Simulation summary

[PET-MAD-S 1.6 (machine-learned potential)] hexagonal Y2CSe (space group P63/mmc, No. 194), Sb_Se center, 1 of 8 replaced: substitution energy = 3.25 eV
[r2SCAN] BaSrZn2SiSn (space group P3m1), (11-20) surface, 4.4 Å film: ionization potential (IP) = 3.10 eV
[r2SCAN] CaIn2TiO6 (space group R3), neutral Ca vacancy, 40-atom cell: total spin magnetic moment of the cell = 2 Bohr magnetons, largest atomic spin magnetic moment = 0.371 Bohr magnetons
[HSE06] ZrSbSe (space group Immm), (100) surface, 3.8 Å film (remark: doubtful: it includes the strain energy of another functional's geometry): E_surf = 0.86 J/m^2
[optB86b-vdW] SrSnS2 (space group P21/m), (001) surface, 11.8 Å film: electron affinity = 2.34 eV
[PBEsol] orthorhombic CdPb2Te3 (space group Immm, No. 71): mean density of states in a window of roughly ±0.4 eV centred on EF = 0.201 states/eV per atom, Voigt–Reuss–Hill shear modulus = 21.54 GPa, Young's modulus E in the Hill approximation = 56.08 GPa, Poisson's ratio (Voigt–Reuss–Hill average) = 0.302, polycrystalline P-wave velocity = 3.070 km/s, isotropic aggregate VS = 1.635 km/s
[HSE06] rhombohedral Cu2IrMg4(0001) slab (space group R-3m, No. 166), 7.0 Å thick film: mean density of states in a window of roughly ±0.2 eV centred on EF = 0.551 states/eV per atom
[r2SCAN] tetragonal SnScY(0 0 1) slab (space group P4/nmm, No. 129), 8.1 Å thick film: E_surf = 0.75 J/m^2
[GLLB-SC] monoclinic Ga2SeTe2 (space group Cc, No. 9): me* = 0.24 mₑ
[HSE06] monoclinic monocalcium aluminate (space group P21/m, No. 11), Pt_Al center (site 2 of 2), 6.25% Pt-doped (remark: doubtful): calculated largest energy gap near the Fermi level = 2.739 eV
[r2SCAN] Heusler Co2MnGa (space group Fm-3m), Fe substituting for Co, 1 in 16: substitution energy = 0.59 eV
[MS-PBEl] monoclinic Sc3AsTe3(0 1 0) slab (space group P21/m, No. 11), 3.9 Å thick film (remark: doubtful: it includes the strain energy of another functional's geometry): E_surf = 0.55 J/m^2
[r2SCAN] wurtzite-stannite copper zinc silicon sulfide, B_Si center, 1 of 4 replaced: lattice parameter along the a axis = 7.220 Å, lattice constant b = 6.377 Å, unit-cell edge length c = 6.078 Å, average distance from the dopant site to its 4 nearest neighbors = 1.954 Å, per-atom volume change ΔV/V0 = -2.366 %
[PBEsol] Sr3V2O8 (space group C2), (100) surface, 8.7 Å film: calculated E_gap = 3.10 eV; vs experiment: bulk Sr3V2O8 (rhombohedral, R-3m): optical gap 3.85 eV (fundamental absorption boundary, optical absorption)
[r2SCAN] triclinic In4Ag5 (space group P-1, No. 2): V/N = 20.1 A^3/atom
[r2SCAN] chalcopyrite silver gallium selenide, Na_Ga center, 1 of 10 replaced: lattice parameter along the a axis = 5.981 Å, unit-cell edge length c = 11.27 Å, average distance from the dopant site to its 4 nearest neighbors = 2.724 Å, per-atom volume change ΔV/V0 = 1.277 %